Computed values

Formula; Symmetry; Case; Method; Remark; Computed E_gap [eV]
TaRh2Ga; P4/mmm; -; hybrid DFT (HSE06); -; 0.00
monoclinic Cs2CdAsH; P21/m; (010) face, 6.7 Å thick layer; hybrid DFT (HSE06); -; 1.21
trigonal Ti2Co3Ga; P-3m1; -; WC; -; 0.00
NiAs-type CoSb; -; -; r2SCAN+rVV10; -; 0.00
Mg3PdAl3Ge2; P-62m; -; DFT (PBEsol); -; 0.00
Pt5Au; P4/mmm; (110) surface, 5.9 Å film; HISS; -; 0.00
WMoAl2; P4mm; (110) surface, 9.1 Å film; r2SCAN+rVV10; -; 0.00
Ba3Al2Sn2; -; (100) slab, film thickness ~11 Å; hybrid DFT (HSE06); -; 0.00
monoclinic AuO; C2/c; (001) face, 10.2 Å thick layer; DFT (PBEsol); -; 0.00
monoclinic CdGeBr4; C2/m; two-dimensional crystal, number of layers: 1; hybrid DFT (HSE06); -; 3.66
tetragonal HfPt2Si2; I4/mmm; -; hybrid DFT (HSE06); -; 0.00
trigonal SrZn2F6; P-31m; (11-20) face, 10.6 Å thick layer; DFT (r2SCAN); -; 5.02
tetragonal SrCuGaN; P4/nmm; -; r2SCAN+SOC; -; 0.00
cubic Nb6CuPb; Pm-3; -; hybrid DFT (HSE06); -; 0.00
Zr3Se; -; (110) film, about 8 Å thick, with Sn for the outermost Zr; DFT (PBEsol); -; 0.00
monoclinic Fr2Zn2Te3; C2/m; (010) face, 4.5 Å thick layer; HSE12s; doubtful: the cells may differ in a second way, such as a distortion that only some of them made, so their differences needn't come from the stated change; 2.72
CaY3Zr2N6; C2/m; (100) surface, 21.3 Å film; hybrid DFT (HSE06); -; 0.00
monoclinic Na2CN2; C2/m; (100) face, 7.1 Å thick layer; DFT (PBEsol); -; 2.24
tetragonal Sc2HfGa; P4/mmm; (110) face, 4.5 Å thick layer; DFT (r2SCAN); -; 0.00
rhombohedral Sc3VO6; R3; -; DFT (PBEsol); -; 0.00
hexagonal Zr2MoB6; P6/mmm; (10-10) face, 9.3 Å thick layer; SG4; -; 0.00
perovskite ScVO3; -; (001) face, 5.0 Å thick layer; DFT (PBEsol); -; 0.00
monoclinic Hf5Se6Te4; Cm; two-dimensional crystal, number of layers: 1; HSE12s; -; 0.48
rhombohedral Ag8Cu; R-3; (0001) face, 20.8 Å thick layer; hybrid DFT (HSE06); -; 0.00
CaIrGaAl; R3m; (11-20) surface, 4.3 Å film; hybrid DFT (HSE06); -; 0.00
Sc3Ru2NiSn3; P-62m; (10-10) surface, 19.2 Å film; hybrid DFT (HSE06); -; 0.00
Ir2NiO6; P42/mnm; (001) surface, 18.5 Å film; hybrid DFT (HSE06); -; 0.00
cubic YPtPdIn; F-43m; (110) face, 11.8 Å thick layer; hybrid DFT (HSE06); -; 0.00
orthorhombic TiTaMo4; Cmmm; -; DFT (r2SCAN); -; 0.00
monoclinic Hf3Zr3C2P2; Cm; -; HSEsol; -; 0.00
SrAuP; -; (100) slab, thickness t ≈ 8 Å (ordered-cell indices), Ag substitution at the outermost Au sites; HSE12+SOC; doubtful: so small a gap may close between the k-points; 0.08
Au3Cu2; -; (001) film, about 13 Å thick ({111} on the underlying tetragonal axes); HISS+SOC; -; 0.00